Q: What does HSEsol give for an I-on-Se substitution (ISe) (next to 3 Nb) in hexagonal Mo₃NbS₄Se₄ (space group #187) (1 in 16)?
A: The DOS within ~0.4 eV of E_F is 0.132 states/eV per atom.

Task: estimate the DFT-LDA result for tetragonal Cu₂CaSrO₄ (space group #139).
Answer: DOS within ~0.4 eV of E_F 0.203 states/eV per atom

Task: estimate the GGA-PBEsol result for orthorhombic Sn₂SSe₂Te (space group #44).
Answer: DOS within ~0.4 eV of E_F 0.218 states/eV per atom, Voigt–Reuss–Hill shear modulus 18.08 GPa, aggregate Young's modulus Y (VRH) 46.16 GPa, Poisson's ratio ν_H in the Hill approximation 0.276, longitudinal wave speed c_L in a polycrystal 3.207 km s⁻¹ and aggregate shear-wave velocity V_S 1.783 km s⁻¹

Q: What does GGA-PBEsol give for trigonal Cu₃Sc₃SiGe₂ (space group #157)?
A: The DOS within ~0.4 eV of E_F is 0.241 states/eV per atom.

Task: estimate the rev-vdW-DF2 result for Ba3Hf2InO9 (space group P-3m1).
Answer: DOS within ~0.4 eV of E_F 0.688 states/eV per atom

Task: estimate the vdW-DF2 result for tetragonal Cu₃AgBa₂As₄ (space group #115).
Answer: DOS within ~0.4 eV of E_F 0.380 states/eV per atom

Task: estimate the HSE12s result for Ti3SiO (space group Cmcm).
Answer: DOS within ~0.4 eV of E_F 0.303 states/eV per atom

Q: What does vdW-DF2 give for Ge substituting for Si (next to 2 Fe and 7 Zr) in Zr3Fe2Si3 (space group Cmcm) (1 in 18)?
A: The DOS within ~0.4 eV of E_F is 0.848 states/eV per atom.

Q: What does r²SCAN give for rhombohedral TaTi₂NaO₆ (space group #148)?
A: The DOS within ~0.4 eV of E_F is 0.487 states/eV per atom.

Task: estimate the HSE result for a neutral As vacancy in Pt5GaAs (space group P4/mmm) (28-atom cell).
Answer: DOS within ~0.4 eV of E_F 0.413 states/eV per atom

Q: What does OFR2 give for a Fe-on-Mn substitution (FeMn) (12-fold site) in tetragonal Mn₂Ge (space group #139) (25% Fe)?
A: The DOS within ~0.4 eV of E_F is 0.633 states/eV per atom, the spin polarization P close to the Fermi level is 1.18 %, the net magnetic moment of the simulation cell (spin only) is 9.891 μ_B and the maximum local spin moment is 2.933 μ_B.

Q: What does GGA-PBEsol give for monoclinic Pt₄Pd₂Fe₂V (space group #8) (remark: doubtful)?
A: The DOS within ~0.4 eV of E_F is 0.752 states/eV per atom, the spin polarization P close to the Fermi level is -31.56 %, the maximum local spin moment is 2.838 μ_B and the ΔE_mix vs. Fmmm VFe₂Pd₆ and Fmmm VFe₂Pt₆ is -10.35 meV per atom.

Q: What does HSE give for a Pd-on-Ni substitution (PdNi) in tetragonal Ni₂Pt₂GeSi (space group #99) (1 in 8)?
A: The DOS within ~0.4 eV of E_F is 0.114 states/eV per atom.

Task: estimate the DFT-LDA result for CrB-type manganese monoboride.
Answer: DOS within ~0.4 eV of E_F 0.783 states/eV per atom, spin polarization P close to the Fermi level 29.22 % and maximum local spin moment 1.641 μ_B

Task: estimate the GGA-PBEsol result for S substituting for O in Ra2YOsO6 (space group Fm-3m) (1 in 18) (remark: not the ground state; doubtful).
Answer: DOS within ~0.4 eV of E_F 0.236 states/eV per atom, spin polarization P close to the Fermi level 16.35 %, net magnetic moment of the simulation cell (spin only) 3.021 μ_B and maximum local spin moment 1.393 μ_B

Q: What does GGA-PBEsol give for an Au-on-Cu substitution (AuCu) in tetragonal Cu₄Ni₄Sr₃ (space group #121) (1 in 12)?
A: The DOS within ~0.4 eV of E_F is 0.804 states/eV per atom.

Q: What does vdW-DF-cx give for a Ti-on-Al substitution (TiAl) (site 1 of 2) in D022 tantalum trialuminide (space group #139) (6.67% Ti)?
A: The DOS within ~0.4 eV of E_F is 0.284 states/eV per atom.

Task: estimate the DFT-LDA result for an In-on-Ga substitution (InGa) (9-fold site) in tetragonal Ga₆NiCa (space group #123) (1 in 24).
Answer: DOS within ~0.4 eV of E_F 0.283 states/eV per atom

Q: What does DFT-LDA give for trigonal Pt₂Ti₂SSe₇ (space group #156)?
A: The DOS within ~0.4 eV of E_F is 0.376 states/eV per atom.

Q: What does TM give for rhombohedral Ti₃WHfC₅ (space group #160)?
A: The DOS within ~0.4 eV of E_F is 0.244 states/eV per atom.

Q: What does r²SCAN give for cubic GaPdCoTi (space group #216)?
A: The DOS within ~0.4 eV of E_F is 0.357 states/eV per atom, the spin polarization P close to the Fermi level is 34.58 % and the maximum local spin moment is 1.649 μ_B.

Q: What does r²SCAN give for tetragonal ZnNiCoZr (space group #119) (remark: doubtful: the cells may differ in a second way, such as a distortion that only some of them made, so their differences needn't come from the stated change)?
A: The DOS within ~0.4 eV of E_F is 0.678 states/eV per atom.

Task: estimate the GGA-PBEsol result for a neutral vacancy on the Cu sublattice (VCu) in hexagonal Al₃CuLa₂ (space group #194) (36-atom cell).
Answer: DOS within ~0.4 eV of E_F 0.579 states/eV per atom

Q: What does GGA-PBEsol give for a neutral Ca-on-Mg antisite defect (CaMg) in orthorhombic InMgCa (space group #62) (24-atom cell)?
A: The DOS within ~0.4 eV of E_F is 0.648 states/eV per atom.

Task: estimate the TPSS result for tetragonal Nb₂Si₂BiSb (space group #99).
Answer: DOS within ~0.4 eV of E_F 0.275 states/eV per atom

Task: estimate the r²SCAN result for a neutral vacancy on the Se sublattice (VSe) (site 2 of 4) in trigonal TaHf₂Se₄Te₂ (space group #156) (36-atom cell).
Answer: DOS within ~0.4 eV of E_F 0.407 states/eV per atom

Task: estimate the r²SCAN result for a Fe-on-vanadium substitution (Fe_V) in cubic V₃Te (space group #223) (1 in 24).
Answer: DOS within ~0.4 eV of E_F 0.659 states/eV per atom, spin polarization P close to the Fermi level 3.65 %, net magnetic moment of the simulation cell (spin only) 2.364 μ_B and maximum local spin moment 2.542 μ_B

Task: estimate the GAM result for a Br-on-S substitution (BrS) in rhombohedral InSc₂S (space group #166) (1 in 7).
Answer: DOS within ~0.4 eV of E_F 0.495 states/eV per atom

Task: estimate the HSE result for a neutral Ti-on-Mo antisite in Ti3MoSi4 (space group Cmc21) (32-atom cell).
Answer: DOS within ~0.4 eV of E_F 0.415 states/eV per atom

Q: What does GGA-PBEsol give for an Al-on-Mn substitution (AlMn) in full-Heusler GaMnCo₂ (1 in 8)?
A: The DOS within ~0.4 eV of E_F is 0.691 states/eV per atom, the spin polarization P close to the Fermi level is 56.98 %, the net magnetic moment of the simulation cell (spin only) is 28.63 μ_B and the maximum local spin moment is 2.689 μ_B.

Task: estimate the r²SCAN result for tetragonal Pd₆PtSc (space group #123).
Answer: DOS within ~0.4 eV of E_F 1.118 states/eV per atom

Task: estimate the HISS result for a Co-on-Ni substitution (CoNi) in tetragonal NiFeZr₄ (space group #97) (1 in 4) (remark: doubtful: the cell isn't fully relaxed).
Answer: DOS within ~0.4 eV of E_F 0.581 states/eV per atom